Calculated properties

Compound & Symmetry & System & Functional & Result \\
\hline
GeZn2O3 & P63mc & - & PBE0@PBE & calculated E$_g$ 2.5 eV \\
W$_2$MoSi$_6$ & C222 & +2.4% uniaxial strain along [100] & HSEsol & calculated E$_g$ 0.3 eV \\
Mg$_2$PBr & P$\bar{6}$m2 & +4.5% shear strain between [1-100] and [11-20] & GLLB-SC & m$_e$* 0.33 m0 \\
ordered In$_{0.75}$Al$_{0.25}$N & R3m & - & HSE03 & calculated E$_g$ 0.8 eV \\